1. V4C3 [R-3m]: r2SCAN formation energy -0.63 eV/atom
2. MoSi2-type Au2Al [I4/mmm]: PBEsol volume 16.1 Å³/atom
3. GaAl3P2As2 [Pmm2]: r2SCAN volume 21.6 Å³/atom
4. Cs2H2SSe [Pm]: r2SCAN density 3.197 g/cm³, mean distance to the nearest neighbour 2.034 Å, lattice constant a 4.924 Å, lattice constant b 5.529 Å, lattice constant c 7.401 Å, β of the conventional cell 102.4 °